Calculated properties

* nickel at a Σ7 (321)[-111] symmetrical tilt grain boundary in body-centered cubic molybdenum, solute in place of Mo, solute density per area 2.69 nm⁻²: r2SCAN + Landauer transport (remark: this method missed its lab check on pure metals' clean boundaries; may not be converged) solute-induced increase in specific grain boundary resistance 0.175 fΩ m², ASR (area-specific resistance) 0.942 fΩ m², mean electron reflectance 52.8 %, Landauer G/A 0.5611 ×10¹⁵ S/m²
* bcc-W Σ17(530)[001] STGB (solute: B), interstitial dopant, areal concentration 3.42×10¹⁸ m⁻²: LAK + Landauer transport (remark: the same calculation in r2SCAN missed its lab check on pure metals' clean boundaries; the solute changed the boundary's structure; the functionals differ widely on the added resistance; may not be converged) solute-induced increase in specific grain boundary resistance -0.19 fΩ m², ASR (area-specific resistance) 1.58 fΩ m², mean electron reflectance 53.7 %, Landauer G/A 0.3397 ×10¹⁵ S/m²
* N at the Σ9 symmetric tilt GB in fcc Ir with boundary plane (114) and tilt axis [1-10], interstitial dopant, areal concentration 0.8×10¹⁸ m⁻²: PBEsol + Landauer transport (remark: the same calculation in r2SCAN missed its lab check on pure metals' clean boundaries; a lower structure may exist; may not be converged) solute-induced increase in specific grain boundary resistance 0.003 fΩ m², ASR (area-specific resistance) 0.546 fΩ m², mean electron reflectance 52.9 %, Landauer G/A 0.9699 ×10¹⁵ S/m²